First-principles data

| compound | symmetry | theory | result |
|---|---|---|---|
| S1 Sb1 Y3 | Pnma, orthorhombic | r²SCAN+rVV10 | mean net atomic charge of Y from Bader analysis 1.32 e; mean net atomic charge of Sb from Bader analysis -2.13 e; mean net atomic charge of S from Bader analysis -1.83 e |
| Ru2 Si2 Th1 | I4/mmm, tetragonal | DFT-r2SCAN | mean net atomic charge of Th from Bader analysis 1.90 e; mean net atomic charge of Ru from Bader analysis -1.07 e; mean net atomic charge of Si from Bader analysis 0.12 e |
| As2 Pt1 Y2 | P6_3mc, hexagonal | DFT-r2SCAN | mean net atomic charge of Y from Bader analysis 1.83 e; mean net atomic charge of Pt from Bader analysis -1.17 e; mean net atomic charge of As from Bader analysis -1.25 e |
| Al1 Ge3 La2 | Pmm2, orthorhombic | DFT-r2SCAN | mean net atomic charge of La from Bader analysis 1.42 e; mean net atomic charge of Al from Bader analysis 0.89 e; mean net atomic charge of Ge from Bader analysis -1.24 e |
| As1 P2 Rb2 | Fmmm, orthorhombic | r²SCAN+rVV10 | mean net atomic charge of Rb from Bader analysis 0.78 e; mean net atomic charge of As from Bader analysis -0.41 e; mean net atomic charge of P from Bader analysis -0.57 e |
| MgPtGa5 | P4/mmm | DFT-r2SCAN | mean net atomic charge of Mg from Bader analysis 1.63 e; mean net atomic charge of Pt from Bader analysis -1.40 e; mean net atomic charge of Ga from Bader analysis -0.05 e |
| B2 Ge1 Rh9 Y3 | P-3m1, trigonal | DFT-r2SCAN | mean net atomic charge of Y from Bader analysis 1.80 e; mean net atomic charge of Rh from Bader analysis -0.63 e; mean net atomic charge of Ge from Bader analysis 0.18 e; mean net atomic charge of B from Bader analysis 0.03 e |
| Ca2 Ga4 Pd3 Sn1 | P-4m2, tetragonal | DFT-r2SCAN | mean net atomic charge of Ca from Bader analysis 1.43 e; mean net atomic charge of Pd from Bader analysis -1.01 e; mean net atomic charge of Ga from Bader analysis 0.06 e; mean net atomic charge of Sn from Bader analysis -0.08 e |